Computed values

Cu3Ge (Pm-3m), +0.75% shear strain between [001] and [110] by GGA-PBEsol → electronic density of states near the Fermi level (within about 0.2 eV) 0.310 states/eV per atom, mean Fermi speed 9.816 10⁵ m/s, energy relative to the unstrained structure 0.176 meV atom⁻¹, shear component of the stress tensor 0.540 GPa
Nb3ZrBi2P2 (P3m1) by DFT-LDA → electronic density of states near the Fermi level (within about 0.2 eV) 0.601 states/eV per atom
La2PtSb2 (P63/mmc) by HSE (remark: doubtful: the average over energy may be far from the value at the Fermi level itself, and can even change the other way) → electronic density of states near the Fermi level (within about 0.2 eV) 0.095 states/eV per atom
RuNi3GeSi3 (R3) by DFT-LDA → electronic density of states near the Fermi level (within about 0.2 eV) 0.363 states/eV per atom
Nb3Sb2 (R-3m), at 4 GPa by GGA-PBEsol → electronic density of states near the Fermi level (within about 0.2 eV) 0.714 states/eV per atom
Ta2NbIr3In3 (Amm2) by GGA-PBEsol → electronic density of states near the Fermi level (within about 0.2 eV) 0.420 states/eV per atom
TaMoW6 (Cmmm) by GGA-PBEsol (remark: doubtful) → electronic density of states near the Fermi level (within about 0.2 eV) 0.400 states/eV per atom
SrMnAs (P4/nmm), P = 4.5 GPa by HSE (remark: doubtful: it relaxed to a cell whose proportions differ from the given one's by over 8%) → electronic density of states near the Fermi level (within about 0.2 eV) 0.258 states/eV per atom, DOS spin polarization near EF -94.95 %, Voigt–Reuss–Hill shear modulus 41.32 GPa, modulus of elasticity (Hill average) 101.3 GPa, elastic stiffness c11 127.4 GPa, elastic stiffness c12 43.26 GPa
Pr2ZnSi (P4/mmm) by GGA-PBEsol (remark: doubtful) → electronic density of states near the Fermi level (within about 0.2 eV) 3.796 states/eV per atom
A7 phosphorus (R-3m), ε_[1-100] = -1%, uniaxial by r²SCAN+D3(BJ) → electronic density of states near the Fermi level (within about 0.2 eV) 0.158 states/eV per atom, mean Fermi speed 6.543 10⁵ m/s, energy relative to the unstrained structure 0.811 meV atom⁻¹, uniaxial stress (+ tensile, − compressive) -1.595 GPa
Fe3Ir (P4/mmm) by GGA-PBEsol → electronic density of states near the Fermi level (within about 0.2 eV) 0.761 states/eV per atom, mean Fermi speed 3.131 10⁵ m/s, DOS spin polarization near EF -0.10 %, Voigt–Reuss–Hill shear modulus 101.7 GPa, modulus of elasticity (Hill average) 265.2 GPa, elastic stiffness c11 396.4 GPa
SrVF6 (Fm-3m), on the lattice of SrMoF6 by r²SCAN+SOC → electronic density of states near the Fermi level (within about 0.2 eV) 1.008 states/eV per atom, largest local magnetic moment (spin contribution) 1.004 μ_B, max. abs. orbital moment on a single atom 0.125 μ_B